DFT results

Calculations on Cr₄AgHgSe₈ (F-43m) with TPSS yield a net spin moment of 0.80 Bohr magnetons per atom.

With OFR2, we obtain for NpCuSbO (P4/nmm) a net spin moment of 0.82 Bohr magnetons per atom.

With rSCAN, we obtain for CdMnTe2 (R3m) (remark: not the ground state) a net spin moment of 1.25 Bohr magnetons per atom.

Calculations on Ba₆Cr₃O₁₄ (P3) (on the lattice of Ba6Mo3O14) with DFT-r2SCAN yield a net spin moment of 0.09 Bohr magnetons per atom.

Calculations on Cr₃Al₂B₂ (Cmmm) (-1% biaxial strain in the (001) plane) with DFT-PBEsol (remark: not the ground state) yield a net spin moment of 0.37 Bohr magnetons per atom.

Calculations on NiO (nickel oxide) (I4/mmm) (spins parallel) with MS-PBEl yield a net spin moment of 1.00 Bohr magnetons per atom.

Calculations on Ru₅Cu₂Ni (R-3m) with BEEF-vdW yield a net spin moment of 0.19 Bohr magnetons per atom.

With OFR2, we obtain for Ni₃In (P6₃/mmc) (spins alternating (0001) planes) a net spin moment of 0.00 Bohr magnetons per atom.

With DFT-HSE06, we obtain for WMn₂InB₄ (Pmmm) a net spin moment of 0.65 Bohr magnetons per atom.

Calculations on Co₃Zn₂Sn (P-3m1) with DFT-PBE yield a net spin moment of 0.00 Bohr magnetons per atom.

With MS0, we obtain for RuPd₃Ge₂Si₂ (P4mm) (+1.5% biaxial strain in the (001) plane, other dimensions held) a net spin moment of 0.07 Bohr magnetons per atom.

Calculations on Ba2Fe13O22 (Cmce) with DFT-r2SCAN yield a net spin moment of 1.68 Bohr magnetons per atom.

With r2SCAN-L, we obtain for K₂HfRuO₆ (Fm-3m) a net spin moment of 0.18 Bohr magnetons per atom.

Calculations on Fe7Co3PdNi3 (P4mm) (+5.4% shear strain between [001] and [100]) with BEEF-vdW yield a net spin moment of 1.84 Bohr magnetons per atom.

Calculations on CoPtNi₂Al₄ (P4mm) with MS0 yield a net spin moment of 0.10 Bohr magnetons per atom.

Calculations on Hf₂Fe₂In (P4/mbm) (on the lattice of Ti2Fe2In) with DFT-r2SCAN yield a net spin moment of 0.60 Bohr magnetons per atom.

With DFT (LDA), we obtain for Fe2CoPdNi4 (P4/mmm) (on the lattice of Fe2PtPdNi4) a net spin moment of 1.27 Bohr magnetons per atom.

Calculations on NiVO₄ (C2/m) (-1.5% uniaxial strain along [010]) with DFT-PBEsol yield a net spin moment of 0.10 Bohr magnetons per atom.

With DFT-r2SCAN, we obtain for Y3TiCo8 (R3m) (at 2.5 GPa) (remark: doubtful) a net spin moment of 0.60 Bohr magnetons per atom.

With SOGGA, we obtain for InCrFBrCl (Pmm2) (spins ferromagnetic) a net spin moment of 0.80 Bohr magnetons per atom.

Calculations on MnWCr₄ (Pmma) with TM yield a net spin moment of 0.50 Bohr magnetons per atom.

With DFT-r2SCAN, we obtain for VMnPt4Al2 (P4mm) (+0.75% shear strain between [100] and [001]) a net spin moment of 0.00 Bohr magnetons per atom.

With DFT-PBEsol, we obtain for Fe₂Co₂Ni (R3m) a net spin moment of 1.74 Bohr magnetons per atom.

With vdW-DF2, we obtain for SrCuFe₂F₈ (Cmmm) a net spin moment of 0.73 Bohr magnetons per atom.

Calculations on Mn₆Te₅S (R3) (-0.8% uniaxial strain along [11-20]) with DFT-HSE06 yield a net spin moment of 0.00 Bohr magnetons per atom.

Calculations on WVSSe₂Te (P3m1) with DFT (LDA) yield a net spin moment of 0.09 Bohr magnetons per atom.

Calculations on Mn₂AlIn (P4/mmm) with HISS yield a net spin moment of 2.15 Bohr magnetons per atom.

Calculations on Co2AuSn (P4/mmm) (+2% biaxial strain in the (100) plane) with PBEsol+SOC yield a net spin moment of 0.31 Bohr magnetons per atom.

With v2-sregTM, we obtain for Mn₃Si (trimanganese silicide) (Fm-3m) (-1% uniaxial strain along [111]) a net spin moment of 0.75 Bohr magnetons per atom.

Calculations on Co3IrN (Pm-3m) with DFT-PBEsol (remark: doubtful) yield a net spin moment of 0.93 Bohr magnetons per atom.

Calculations on BaSrZrMnO₆ (F-43m) (spins up-up-down) with v2-sregTM yield a net spin moment of 0.10 Bohr magnetons per atom.

Calculations on SmMn2Sn2 (I4/mmm) (on the lattice of SmMn2Ge2) with DFT-HSE06 yield a net spin moment of 2.68 Bohr magnetons per atom.